DFT results

- Ga7Te10(01-12) [R32] on ZnTe(110) [F-43m]: r2SCAN+rVV10 work of separation 0.310 J/m2, minimum atom–atom distance between film and substrate 2.62 Å, interface dipole potential 0.524 eV